First-principles data

Within GGA-PBEsol, PdCrO2 in C2/m (-1% biaxial strain in the (001) plane) is found to have a magnetization M of 0.00 μB/atom.